Calculated properties

HSE06@PBE predicts that NaSbO3 in No. 127 has a computed band gap of 2.0 eV. Measurements on NaSbO3 (ilmenite, R-3) find a band gap of 3.6 eV.

r²SCAN+D3(BJ) gives SrIn in No. 221 a computed band gap of 0.0 eV.

DFT (LDA) predicts that GeZnO2 in No. 156 (at 10 GPa) has a computed band gap of 0.0 eV.

DFT-PBEsol gives scotlandite (PbSO3) (+2% uniaxial strain along [001], other dimensions held) a computed band gap of 3.2 eV.

rev-vdW-DF2 gives Pd2Se3S in P21 (-0.75% biaxial strain in the (001) plane) a computed band gap of 0.0 eV.

HSE06@PBE gives ordered WSe0.5Te1.5 in No. 156 a computed band gap of 1.2 eV.

WC predicts that CdHgO2 in P4/mmm has a computed band gap of 0.0 eV.

PBEsol0 predicts that Ga4TeSeS2 in No. 156 has a computed band gap of 1.2 eV.

GW (G0W0 from LDA) predicts that cubic ZrO2 in Fm-3m has a computed band gap of 5.0 eV. Experiment gives it a band gap of 5.8 eV (cubic fluorite, indirect).

DFT-PBEsol gives RbCuTiN2 in No. 115 (+1.5% uniaxial strain along [001]) a computed band gap of 0.8 eV.

DFT-r2SCAN predicts that B2SbAs in No. 115 (on the lattice of B2SbP) has a computed band gap of 0.8 eV.

GW (G0W0 from LDA) predicts that WS2 in P63/mmc (+3% biaxial strain in the (0001) plane) has a computed band gap of 1.1 eV. When unstrained WS2 (2H, P63/mmc) is measured, the band gap is 1.35 eV (single crystal, 300 K, indirect, optical absorption).

PBEsol0 predicts that InAlO3 in No. 194 (-0.5% uniaxial strain along [0001]) has a computed band gap of 4.6 eV.

PBE0@PBE predicts that Cs2LiLaBr6 in No. 225 (on the lattice of Cs2LiLaI6) (remark: doubtful: the result may have an error that comes from the set-up or the analysis) has a computed band gap of 7.9 eV.

GLLB-SC gives a 2D sheet of Sb2Se2Te (+1.5% biaxial strain in its plane) a computed band gap of 1.4 eV.

MS2 gives TiSi in No. 65 a computed band gap of 0.0 eV. Experiment gives TiSi (Pnma) a band gap of 0 eV (metallic, no gap).

GW (G0W0 from PBE) gives rock-salt NaF (at 8 GPa) a computed band gap of 11.7 eV. When NaF (NaCl structure, Fm-3m) at ambient pressure is measured, the band gap is 12.0 eV (approximate value).

revPBE gives MoSiC2 in No. 156 (P3m1 order with 12% unlike pairs) a computed band gap of 0.0 eV.

SCAN gives ε-Cu3Sb in No. 59 a computed band gap of 0.0 eV.

DFT-PBE gives MoAg in No. 65 (+1% biaxial strain in the (100) plane) a computed band gap of 0.0 eV.

DFT-PBE predicts that Lu2YAlO6 in I4/m has a computed band gap of 3.0 eV.

DFT-PBE gives Co2Ni2CuPd in P3m1 (+1% uniaxial strain along [0001]) a computed band gap of 0.0 eV.

DFT-PBE predicts that WVS2Se2 in No. 156 (on the lattice of WMoS2Se2) has a computed band gap of 0.0 eV.

HSEsol predicts that Fe3AsO7 in No. 160 (spins ferromagnetic) has a computed band gap of 3.0 eV.